Simulation summary

Task: estimate the DFT-r2SCAN result for hexagonal La3Y2Pb3 in #193.
Answer: magnetic moment 0.34 μB per atom

Q: What does DFT-r2SCAN give for monoclinic Mn5FeC3 in #10?
A: The magnetic moment is 1.71 μB per atom.

Q: What does DFT-PBE give for cubic Laves phase PrPt2 (remark: 4f moments left out)?
A: The magnetic moment is 0.00 μB per atom.

Q: What does DFT-r2SCAN give for tetragonal Rb2PtH4 in #139?
A: The magnetic moment is 0.00 μB per atom.

Task: estimate the DFT-PBE result for antiperovskite Nd3InN in #221 (remark: 4f moments left out).
Answer: magnetic moment 0.00 μB per atom

Task: estimate the r²SCAN+rVV10 result for monoclinic K2PdCl4 in #12.
Answer: magnetic moment 0.00 μB per atom

Task: estimate the DFT-r2SCAN result for BeGaReO6 in P21.
Answer: magnetic moment 0.00 μB per atom

Task: estimate the DFT-PBEsol result for tetragonal La2MgSi2 in #127.
Answer: magnetic moment 0.00 μB per atom